Computed values

PBEsol at r²SCAN's lattice run on HfO2 (Pca21, no. 29), complex formed by a Si dopant on a Hf site and a Zr dopant on a Hf site, charge -1, C1 symmetry, local vibrational mode: the only one, mainly a stretch of O-Si (remark: its lab check passed, but had no case like this; may lie within the host's longitudinal optical band) finished: harmonic frequency ω = 774 cm^-1
rev-vdW-DF2 run on bare Mo(110) surface, band of the symmetric Mo-Si stretch of SiH bonded to four Mo (one mode per cell) at the reacting site after the step SiH2Cl* → SiH2* + Cl* (earlier: SiH2Cl2 dissociates at its bond to Cl), computational cell 1.1 nm² in area (remark: such values missed their lab check in r2SCAN+rVV10; the product may have lower forms) finished: harmonic frequency ω = 365 cm^-1
DFT-PBEsol run on α-cristobalite SiO2(101) with a single-silanol density of 4.9 nm⁻², band of the Si-O stretch of OH bonded to Si (mixed with the motion of the slab's own bonds; the higher in wavenumber of 2 such; one mode per cell) at the reacting site after the step O-H* + SiH3(NiPr2) → O-SiH3* + HNiPr2, computational cell 1.6 nm² in area (remark: such values missed their lab check in r2SCAN+rVV10; another conformer than in r2SCAN+rVV10; the product may have lower forms) finished: harmonic frequency ω = 962 cm^-1
DFT-PBEsol run on (0001)-oriented β-Si3N4 with 6.0 NH2 and 6.0 NH surface species per nm², band of the rock of NH2 bonded to Si (one mode per cell) at the reacting site after the step N-HfCl3* + N2H4 → N-HfCl2(NHNH2)* + HCl (earlier: HfCl4 binds at N-H and loses Cl as HCl), computational cell 1.5 nm² in area (remark: such values missed their lab check in r2SCAN+rVV10; the product may have lower forms; less sure, as it couples to atoms that were held) finished: harmonic frequency ω = 829 cm^-1
r²SCAN+rVV10 run on hydroxyl-covered (0001) face of alpha-Al2O3 with 15.3 bridged OH groups/nm², band of the Hf-O stretch of OH bonded to Hf (one mode per cell) at the reacting site after the step O-H* + O-Hf(OH)3* → (O)2Hf(OH)2* + H2O (earlier: HfCl4 binds at O-H and loses Cl as HCl, then H2O replaces the grafted group's Cl with OH, releasing HCl (three times)), computational cell 1.4 nm² in area (remark: such values missed their lab check in r2SCAN+rVV10; the product may have lower forms) finished: harmonic frequency ω = 620 cm^-1, harmonic freq. (deuterated, H → D) = 608 cm^-1
r²SCAN+rVV10 run on Si(111) with adsorbed H covering the rest of the surface, band of the symmetric Si-Cl stretch of Cl bonded to Si (mixed with the Si-Si stretch of SiH bonded to two Cl and Si; one mode per cell) at the reacting site after the step SiHCl3(g) → SiHCl2* + Cl* (at two neighbouring top atoms (bare Si and bare Si)), computational cell 1.2 nm² in area (remark: the product may have lower forms) finished: harmonic frequency ω = 541 cm^-1, harmonic freq. (deuterated, H → D) = 519 cm^-1
RPBE at r²SCAN's lattice run on GaN, complex formed by a B dopant on a Ga site and a vacant N site, charge +3, Cs symmetry, local vibrational mode: the 2nd highest of 9 finished: harmonic frequency ω = 949 cm^-1
DFT (r2SCAN) run on Ge, complex formed by N at a substitutional site and Sn at a substitutional site, at the measured lattice, charge 0, C3v symmetry, local vibrational mode: the 2nd highest of 2, 2-fold degenerate finished: harmonic frequency ω = 363 cm^-1, vibrational wavenumber in the harmonic approximation using a cell with 64 sites and a single k point = 364 cm^-1, harmonic LVM frequency (defect nitrogen as ¹⁵N instead of ¹⁴N) = 352 cm^-1
DFT (r2SCAN) run on CdTe, complex formed by a P dopant on a Te site and a P dopant on a Te site, charge +1, C2v symmetry, local vibrational mode: the 4th highest of 5, shared by the defect's P and P finished: harmonic frequency ω = 227 cm^-1
DFT-PBEsol run on bare Ir(111) surface, band of the Ir-H stretch of IrH bonded to 9 Ir (one mode per cell) at the reacting site after the step Pt(MeCp)Me3 → C9H15Pt* + H* (Pt(MeCp)Me3 dissociates at a C-H bond of the ring's methyl), computational cell 1.0 nm² in area (remark: such values missed their lab check in r2SCAN+rVV10; the product may have lower forms) finished: harmonic frequency ω = 2162 cm^-1
r²SCAN+rVV10 run on ZnS(110) (B3 structure) with a partially dissociated H2S layer (1:1 with surface Zn, one-third present as SH + H), band of the symmetric Hf-Cl stretch of Cl bonded to Hf (mixed with the Zn-S stretch of SH bonded to Hf and Zn; one mode per cell) at the reacting site after the step S-H* + HfCl4 → S-HfCl3* + HCl, computational cell 1.2 nm² in area (remark: the product may have lower forms) finished: harmonic frequency ω = 366 cm^-1, harmonic freq. (deuterated, H → D) = 366 cm^-1
rev-vdW-DF2 run on Ru(0001), with a quarter layer of O in hcp hollows (2×2), band of the skeletal bend at C bonded to two C and three Ru (one mode per cell) at the reacting site after the step RuCp2 → C10H9Ru* + H* (RuCp2 dissociates at a C-H bond of a ring), 1.0 nm² cell (remark: such values missed their lab check in r2SCAN+rVV10; the product may have lower forms) finished: harmonic frequency ω = 537 cm^-1
RPBE at r²SCAN's lattice run on A-La2O3, complex formed by an Al dopant on a La site and a Ge dopant on a La site, charge -3, at a 4-fold site of O, C1 symmetry, local vibrational mode: the 3rd highest of 4 (remark: its lab check passed, but had no case like this) finished: harmonic frequency ω = 645 cm^-1
RPBE at r²SCAN's lattice run on GaP, complex formed by an O dopant on a P site and an O dopant on a P site, charge +2, C2v symmetry, local vibrational mode: the highest of 6 found about its light atoms, shared by the defect's O and O finished: vibrational wavenumber in the harmonic approximation using a cell with 64 sites and a single k point = 423 cm^-1
PBEsol at r²SCAN's lattice run on wurtzite AlN (P63mc), Sc on Al's site next to interstitial N, charge -3, Cs symmetry, local vibrational mode: the 2nd highest of 3, mostly of atoms other than the defect's N finished: vibrational wavenumber in the harmonic approximation using a cell with 72 sites and a single k point = 1018 cm^-1
HSE06 at r²SCAN's lattice run on cubic Y2O3 (Ia-3, no. 206), complex formed by an Al dopant on an Y site and a N dopant on an O site, charge +3, C1 symmetry, local vibrational mode: the 3rd highest of 6 (remark: its lab check passed, but had no case like this) finished: harmonic frequency ω = 713 cm^-1
DFT (r2SCAN) run on GaAs, complex formed by a Ga antisite on the As site and an O dopant on an As site, charge +1, C1 symmetry, local vibrational mode: the 2nd highest of 2 (remark: the ground state's spin is unsure; a nearby empty level may soften the modes too much; the cell may be too small) finished: harmonic frequency ω = 408 cm^-1, vibrational wavenumber in the harmonic approximation using a cell with 64 sites and a single k point = 407 cm^-1, harmonic LVM frequency with the defect's ¹⁶O replaced by ¹⁸O = 386 cm^-1
PBEsol at r²SCAN's lattice run on cubic In2O3, complex formed by a Si dopant on an In site and interstitial O, charge +2, C1 symmetry, local vibrational mode: the highest of 5, mainly a stretch of O-O (remark: its lab check passed, but had no case like this) finished: harmonic frequency ω = 967 cm^-1
DFT (r2SCAN) run on HfZrO4 (Pc), Mg on Hf's site next to N on O's site, polar orthorhombic phase, Hf and Zr in alternate (001) planes, charge +3, at a 3-fold site of O, C1 symmetry, local vibrational mode: the 3rd highest of 3 (remark: its lab check passed, but had no case like this) finished: harmonic frequency ω = 862 cm^-1, harmonic LVM frequency (defect nitrogen as ¹⁵N instead of ¹⁴N) = 857 cm^-1